Computed values

optB88-vdW predicts that MoW4Al (space group C2/m) (remark: doubtful: it includes the strain energy of another functional's geometry) has an enthalpy of mixing ΔH_mix from the C2/m end members Mo5Al and W5Al of 19.26 meV per atom.